{"compound": "Rb2KAg3Bi2", "space_group": "R-3m", "method": "r2SCAN+rVV10", "E_form [eV/atom]": -0.3}
{"compound": "Ni4AuSe8", "space_group": "F-43m", "method": "DFT (r2SCAN)", "real part of the relative permittivity at 633 nm": -1.5, "dielectric loss factor ε″ at 633 nm wavelength": 14}
{"compound": "CoFeO(PO4)", "space_group": "Pnma", "method": "r2SCAN+U", "density of states effective mass for electrons [m_0]": 24, "NC (300 K) [cm⁻³]": 2.9e+21, "energy offset of the next same-spin conduction band [eV]": 0.00, "mh [m_0]": 7.6, "hole DOS effective mass [m_0]": 12, "effective density of states in the valence band at 300 K [cm⁻³]": 9.9e+20}
{"compound": "Hf2Sn", "space_group": "Cmmm", "method": "DFT (r2SCAN)", "mean atomic volume [A^3/atom]": 22}
{"compound": "GdSb3O9", "space_group": "P2_1/m", "method": "DFT (r2SCAN)", "Gd 5d orbital occupancy per atom": 1.1, "band center ε_5d − E_VBM of occupied Gd states [eV]": -3.34, "Gd 4f orbital occupancy per atom": 7.1, "band center ε_4f − E_VBM of occupied Gd states [eV]": -2.95, "Sb 5s orbital occupancy per atom": 0.7, "band center ε_5s − E_VBM of occupied Sb states [eV]": -8.43}
{"compound": "BaIr2Zn", "space_group": "R-3m", "method": "DFT (r2SCAN)", "barium 5d density of states at the Fermi energy per eV per barium atom": 0.082, "iridium 5d density of states at the Fermi energy per eV per iridium atom": 1.16, "zinc 3d density of states at the Fermi energy per eV per zinc atom": 0.032}
{"compound": "Sc6SiTe3S2", "space_group": "C2/m", "method": "DFT (r2SCAN)", "Te 5p orbital occupancy per atom": 4.7, "Te 5p-band center vs. EF (occupied states) [eV]": -3.94, "S 3p orbital occupancy per atom": 4.8, "S 3p-band center vs. EF (occupied states) [eV]": -5.45}
{"compound": "KRa2BiO5", "space_group": "Immm", "method": "r2SCAN+SOC", "VB spin splitting [meV]": 0.00, "valence-band linear Rashba/Dresselhaus spin-splitting coefficient [eV Å]": 0.00, "conduction-band spin splitting [meV]": 0.00, "spin-splitting strength α in the conduction band [eV Å]": 0.00}